Formula; Space group; Theory; Result
Ta2SiTe4; P21/c; r²SCAN+rVV10; "in-plane me* 0.30 m0; electron density-of-states effective mass 0.83 m0; effective density of states in the conduction band at 300 K 1.9e+19 cm^-3; energy separation between the two lowest conduction bands 0.02 eV; hole effective mass 0.78 m0; intralayer hole effective mass 0.66 m0"
NbB; Pnma; r²SCAN; formation energy -0.84 eV per atom
Ta₅Ga; Cmmm; r²SCAN; "small-sphere absorption in water over the 400–700 nm range 13 μm²/μm³; small-sphere absorption in water over the 700–1350 nm range 4.8 μm²/μm³"
Sr₂SiS₄; Pnma; r²SCAN+rVV10 shifted to the HSE06 gap; "na(589 nm) 2.06; b-axis refractive index at 589 nm 2.06; real part of the refractive index for E ∥ c at 589 nm 2.07"
LaYPdSe₃; P2₁/m; r²SCAN; "average atomic basin volume of lanthanum from Bader analysis 21.9 Å3; average atomic basin volume of yttrium from Bader analysis 14.9 Å3; average atomic basin volume of palladium from Bader analysis 19.5 Å3; average atomic basin volume of selenium from Bader analysis 30.5 Å3"
Ag₅In; Amm2; r²SCAN; "CIE L* 93; a* coordinate in CIELAB color space 0.00; b* 3; CIELAB chroma 3"
Mg2GeO4; Fddd; r²SCAN shifted to the HSE06 gap; "E_onset (direct absorption, α = 1/μm) 5.06 eV; calculated E_onset − Eg 0.07 eV; E_onset (direct absorption, α = 10/μm) 5.94 eV; optical absorption coefficient for vertical transitions at a wavelength of 589 nm 0.00 per μm; photovoltaic efficiency limit of a 0.5 μm film from direct optical transitions 0.0 %"
La3Pd2Zn2Si4; Immm; r²SCAN; "nearest-neighbour spacing d(Si–Si) 2.41 Å; shortest Pd–Si distance 2.43 Å; shortest Zn–Si distance 2.56 Å; shortest La–Pd distance 3.20 Å; shortest La–Si distance 3.21 Å"
Li₂YAsO; P4/mmm; r²SCAN; "hull distance 36 meV atom⁻¹; cohesive energy 4.54 eV per atom; D_calc 4.21 g/cc"
NaLi₂SiF₈; P2/m; r²SCAN shifted to the HSE06 gap; "refractive index (589 nm, 26° from c) 1.35; b-axis refractive index at 589 nm 1.35; RI at 589 nm (vibration direction 26° from a) 1.54"
Zr5ZnSb2; I4/mcm; r²SCAN; "nearest-neighbour spacing d(Zn–Zn) 2.77 Å; nearest-neighbour spacing d(Zr–Zr) 2.77 Å; shortest Zr–Zn distance 2.88 Å; shortest Zr–Sb distance 2.92 Å"
Gd₁₀S₁₉; P4₂/n; HSE06; calculated smallest direct gap 1.24 eV